{"compound": "bare (100) face of TiN", "system": "bis(ethylcyclopentadienyl)ruthenium adsorbed on a full inhibitor layer of 1-octanethiol (bound by OctSH → C8H17S* + ½ H2; 5.6 per nm²), 1.78 nm² cell", "method": "r2SCAN+rVV10", "remark": "not checked against measurements; its electronic state is in doubt", "molecular adsorption energy (negative if bound) [eV]": -0.48}
{"compound": "clean (111) surface of copper", "system": "reaction [C4H8S]H* + RuO4 → [C4H8S]ORuO2(OH)* at a full inhibitor layer of butanethiol (bound by BuSH → C4H9S* + ½ H2; 6.1 per nm²), 1.48 nm² cell, gas at 10 Pa", "method": "transition-state theory on optB88-vdW//r2SCAN+rVV10", "remark": "not checked against measurements; an unconfirmed saddle; the adsorbed precursor is ionized, so this holds only at about one per cell; with estimated vibrations", "log10 of the rate constant of the reaction from the adsorbed state in s⁻¹ (250 °C)": -0.1}
{"compound": "SiOCH, modeled as methylated amorphous SiO₂ with 2.8 Si-CH₃ and 1.4 OH per nm²", "system": "reaction [C2H3O2]* + Ru(acac)2(CO)2 → [C2H3O2]Ru(acac)2(CO)* + CO (Ru(acac)2(CO)2 = bis(acetylacetonato)dicarbonylruthenium) at a full inhibitor layer of acetic acid (bound by AcOH + OH* → C2H3O2* + H2O; 0.7 per nm²), 1.45 nm² cell, gas at 10 Pa", "method": "transition-state theory on ωB97M-V//r2SCAN+rVV10", "remark": "not checked against measurements; crowded by its periodic images; one patch of a glass that a learned potential made; the slab may have a lower form; with estimated vibrations", "log10 of the net rate per site in s⁻¹, ignoring competing reactions (150 °C)": -21.0, "log10 of the net rate per site in s⁻¹, ignoring competing reactions (250 °C)": -17.6, "log10 of the net rate per site in s⁻¹, ignoring competing reactions (350 °C)": -15.3}
{"compound": "clean (0001) surface of ruthenium", "system": "bis(cyclopentadienyl)dimethylhafnium adsorbed on a full inhibitor layer of bis(dimethylamino)dimethylsilane (bound by SiMe2(NMe2)2 → SiC6H17N2* + ½ H2; 1.9 per nm²), 1.57 nm² cell, gas at 10 Pa", "method": "transition-state theory on optB88-vdW//r2SCAN+rVV10", "remark": "not checked against measurements; with estimated vibrations", "log10 of the equilibrium fractional coverage by the intact molecule, ignoring reactions (250 °C)": -7.0}
{"compound": "uncovered cubic TaN(100) in a distorted form", "system": "MoO2Cl2 adsorbed on a full inhibitor layer of bis(dimethylamino)dimethylsilane (bound by SiMe2(NMe2)2 → SiC4H12N* + C2H6N*; 1.3 per nm²), less one molecule per cell,, 1.54 nm² cell, gas at 10 Pa", "method": "transition-state theory on optB88-vdW//r2SCAN+rVV10", "remark": "not checked against measurements; its electronic state is in doubt; the ideal slab's distortion is peculiar to this cell; with estimated vibrations", "log10 of the equilibrium fractional coverage by the intact molecule, ignoring reactions (400 °C)": 0.0}
{"compound": "amorphous HfO2 with 6.7 OH per nm²", "system": "reaction [C4H10O3Si]H* + Hf(NMe2)4 → [C4H10O3Si]Hf(NMe2)3* + HNMe2 (Hf(NMe2)4 = tetrakis(dimethylamido)hafnium) at a full inhibitor layer of butyltrihydroxysilane (bound by Si(nBu)(OH)3 + OH* → SiC4H11O3* + H2O; 4.2 per nm²), 1.19 nm² cell, gas at 10 Pa", "method": "transition-state theory on r2SCAN+rVV10", "remark": "not checked against measurements; one patch of a glass that a learned potential made; the reference layer relaxed to a lower form; with estimated vibrations", "Arrhenius activation energy of the reaction from the adsorbed state (250 °C) [eV]": 0.29, "log10 of the prefactor of the reaction from the adsorbed state in s⁻¹ (250 °C)": 9.4, "log10 of the rate constant of the reaction from the adsorbed state in s⁻¹ (250 °C)": 6.5, "log10 of the reverse rate constant in s⁻¹ (250 °C)": 5.0, "log10 of the reaction probability per collision (250 °C)": -6.4}
{"compound": "clean (110) surface of molybdenum", "system": "bis(ethylbenzene)molybdenum adsorbed on a full inhibitor layer of butylphosphonic acid (bound by BuPO3H2 → PC4H10O3* + ½ H2; 5.9 per nm²), less one molecule per cell,, 1.54 nm² cell", "method": "optB88-vdW//r2SCAN+rVV10", "remark": "not checked against measurements; the reference layer relaxed to a lower form", "molecular adsorption energy (negative if bound) [eV]": -0.84}
{"compound": "clean (110) surface of tungsten", "system": "reaction Hf(NO3)4 → HfN4O12* (with its ring open) at a full inhibitor layer of acetic acid (bound by AcOH → C2H3O2* + ½ H2; 7.4 per nm²), 1.48 nm² cell", "method": "rev-vdW-DF2//r2SCAN+rVV10", "remark": "not checked against measurements; its electronic state is in doubt; other bonds change too; the inhibitors move aside, over an unknown barrier; the top may be a constrained point on the way into the layer", "transition-state energy (relative to the separated reactants) [eV]": 1.03}
{"compound": "4H-SiC(0001), with one OH on each top Si atom", "system": "reaction O-H* + Mo(PhEt)2 → O-Mo(PhEt)(PhEt·H)* (Mo(PhEt)2 = bis(ethylbenzene)molybdenum), 0.98 nm² cell, gas at 10 Pa", "method": "transition-state theory on r2SCAN+rVV10", "remark": "this method missed its lab check on sticking probabilities; a lower path may exist; an electron probably moves on adsorption; crowded by its periodic images; on the hexagonally stacked one of this polytype's two terraces; with estimated vibrations", "log10 of the prefactor of the reaction from the adsorbed state in s⁻¹ (250 °C)": 13.4, "log10 of the rate constant of the reaction from the adsorbed state in s⁻¹ (250 °C)": -10.1}
{"compound": "wurtzite CoO(0001) with 5.7 bridging OH per nm² (a model of cobalt's native oxide)", "system": "reaction O-H* + MoO2Cl2 → O-MoO2Cl* + HCl at a full inhibitor layer of butylphosphonic acid (bound by BuPO3H2 → PC4H10O3* + H*; 2.8 per nm²), 1.40 nm² cell, gas at 10 Pa", "method": "transition-state theory on r2SCAN+rVV10", "remark": "not checked against measurements; an unconfirmed saddle; its electronic state is in doubt; other bonds change too; with estimated vibrations", "log10 of the net rate per site in s⁻¹, ignoring competing reactions (250 °C)": 1.0, "log10 of the net rate per site in s⁻¹, ignoring competing reactions (400 °C)": 0.3, "log10 of the net rate per site in s⁻¹, ignoring competing reactions (550 °C)": 0.0}
{"compound": "amorphous Si₃N₄ with 4.3 NH₂ and 4.3 NH per 100 Å² of surface", "system": "reaction [C9H21NO3Si]H* + Hf(NMe2)4 → [C9H21NO3Si]Hf(NMe2)3* + HNMe2 (Hf(NMe2)4 = tetrakis(dimethylamido)hafnium) at a full inhibitor layer of (3-aminopropyl)triethoxysilane (bound by APTES → SiC9H22NO3* + H*; 1.7 per nm²), 1.16 nm² cell, gas at 10 Pa", "method": "transition-state theory on r2SCAN+rVV10", "remark": "not checked against measurements; an unconfirmed saddle; its edge-sharing tetrahedra may be unusually reactive; one patch of a glass that a learned potential made; the reference layer relaxed to a lower form; the separated products may be too high; the slab has a lower form; with estimated vibrations", "log10 of the net rate per site in s⁻¹, ignoring competing reactions (150 °C)": -5.4, "log10 of the net rate per site in s⁻¹, ignoring competing reactions (250 °C)": -5.9, "log10 of the net rate per site in s⁻¹, ignoring competing reactions (350 °C)": -6.2}
{"compound": "Si0.5Ge0.5(100)-(2×1), with one H on each dimer atom", "system": "MoF6 adsorbed, 1.22 nm² cell", "method": "transition-state theory on r2SCAN+rVV10", "remark": "not checked against measurements; an electron probably moves on adsorption; one random arrangement of the alloy", "Arrhenius activation energy of molecular desorption (250 °C) [eV]": 0.52, "log10 of the prefactor of molecular desorption in s⁻¹ (250 °C)": 14.8, "log10 of the rate constant of molecular desorption in s⁻¹ (150 °C)": 8.6, "log10 of the rate constant of molecular desorption in s⁻¹ (250 °C)": 9.8, "log10 of the rate constant of molecular desorption in s⁻¹ (350 °C)": 10.6, "log10 of the rate constant of molecular desorption in s⁻¹ (450 °C)": 11.2}